| Crystal | Space group | Method | G-modulus [GPa] | Modulus of elasticity [GPa] | Poisson's ratio (μ) | Density ρ [g cm⁻³] | Bulk modulus of elasticity [GPa] | Universal anisotropy |
|---|---|---|---|---|---|---|---|---|
| La2Pd2GeAs | P-6m2, no. 187 | DFT-r2SCAN | 33.2 | 89.3 | 0.34 | 7.74 | 91.2 | 0.23 |
| Y2ScMg3 | P4/mmm, no. 123 | DFT-r2SCAN | 27.5 | 68.9 | 0.25 | 3.12 | 46.6 | 2.9 |
| TiNbPt2 | Cmmm, no. 65 | DFT-r2SCAN | 108 | 279 | 0.29 | 14 | 226 | 0.92 |
| Cu2NiSnO4 | P2/m, no. 10 | r2SCAN+U | 50.2 | 135 | 0.35 | 6.29 | 138 | 2.4 |